First-principles data

formula; space group; case; functional; remark; result
HfTe; -; film, in (11-20) orientation,, around 7 angstroms thick, outermost tellurium swapped out for selenium; optB86b-vdW; -; VBM depth below vacuum 3.79 eV
Al4MgO8Zn; #160; V_Al^× center (4-fold site), 56-site supercell, all Δμ = 0 relative to the elemental phases; PET-OMat-S (machine-learned potential); -; E_f 9.23 eV
Au2ORb4; #12; -; hybrid DFT (HSE06); -; shortest interatomic distance 2.685 Å
As6Ga5In2P; #8; Ge_As center (site 1 of 6), site fraction 1/18; DFT (LDA); doubtful: it includes the strain energy of another functional's geometry; substitution energy 1.00 eV
Ca2GaSi; #38; -; DFT (PBEsol); -; formation energy -0.54 eV atom⁻¹
Ag2Zn2Sn; P4/mbm; Li substituting for Zn, 1 in 12; DFT (r2SCAN); -; substitution energy -0.69 eV
211 MAX phase AlCTi2; -; Au_Ti center, site fraction 1/16; hybrid DFT (HSE06); -; substitution energy 3.79 eV
AlNi4; #74; (001) face, 17.8 Å thick film; MACE-MPA-0 (machine-learned potential); -; surface energy per unit area 2.52 J m⁻²
Ru2Co; P-6m2; (11-20) surface, 6.6 Å film; hybrid DFT (HSE06); doubtful; vacuum work function 4.27 eV
Mo3S6Se2Ti; #6; Ti_Mo^× center (site 3 of 3), 24-site supercell, all Δμ = 0 relative to the elemental phases; PET-OMAD-S (machine-learned potential); doubtful: it includes the strain energy of another functional's geometry; E_f -0.73 eV
As3BiF4Sr4Zn4; #107; -; DFT (r2SCAN); -; mixing enthalpy with respect to P4/nmm SrZnBiF and P4/nmm SrZnAsF 14.07 meV per atom
Ag4Be2GeSiTe8; #38; -; DFT (PBEsol); -; "density 5.882 g/cc; mean nearest-neighbour (NN) spacing 2.547 Å; unit-cell parameter a 8.320 Å; b lattice parameter 8.324 Å; lattice constant c 12.81 Å; mean bond length at the Si site for 4-fold coordination 2.571 Å"
AlCo3Ga2Mn3Ta3; #44; -; DFT (PBEsol); -; calculated band gap 0.00 eV
Al2IrZr; #63; -; SevenNet-l3i5 (machine-learned potential); -; volume per atom 17.1 Å³/atom
Cd3Se2Te; I-4m2; -; PET-OMat-S (machine-learned potential); -; volume per atom 32.0 Å³/atom
GeS2; #122; Au_Ge center, site fraction 1/10; N12; -; "net μ_spin per cell 1 Bohr magnetons; maximum site-projected spin moment 0.112 Bohr magnetons"
Cu3MgO4; #221; -; DFT (r2SCAN); -; volume per atom 9.2 Å³/atom
HfO4W; #109; (110) face, 4.8 Å thick film; hybrid DFT (HSE06); -; calculated min. direct gap 1.359 eV
HgMg2Se4Zn; #121; Be_Mg center, site fraction 1/8; hybrid DFT (HSE06); -; "calculated largest gap near EF 2.130 eV; calculated HOMO-LUMO gap 2.130 eV"
AuInSb; #216; (110) face, 7.1 Å thick film; DFT (PBEsol); -; surface energy per unit area 0.44 J m⁻²
BPt2Y; #153; Pd_Pt center, site fraction 1/18; PET-OMat-S (machine-learned potential); -; substitution energy 0.49 eV
Co3FeTa4V4; #89; -; DFT (r2SCAN); -; formation energy -0.02 eV atom⁻¹
CGe3Si4; #8; -; MACE-MPA-0 (machine-learned potential); -; Debye temperature (elastic) 401.6 K
CaInLaZn; -; film, in (110) orientation,, ~8 Å thick; DFT (PBEsol); -; "unit-cell parameter a 5.333 Å; b lattice parameter 7.542 Å; mean nearest-neighbour (NN) spacing 3.162 Å; vertical distance between the top and bottom atoms 5.490 Å"